crystal, system, method, remark, isotropic hyperfine parameter a for ²⁷Al [MHz], axial part b of the aluminum-27 hyperfine interaction (A∥ = A_iso + 2b) [MHz]
corundum (Al2O3), "Zr–Y complex (ZrAl–YAl), charge -1, spin 1, about C1 symmetry, nucleus: Al with 6 O at 1.74 to 2.04 Å, 3.31 Å from the atom with the most spin", DD-PBE0 on HSE06 geometries, the isotropic part lacks core polarization, 13.3, 0.78
w-AlN, "Y–O complex (YAl–ON), charge 0, spin 1/2, about C1 symmetry, nucleus: Al with 4 N at 1.87 to 1.90 Å, 3.09 Å from the atom with the most spin", PBEsol on HSE06 geometries, this charge is never the stable one; the isotropic part lacks core polarization, 37.9, 1.15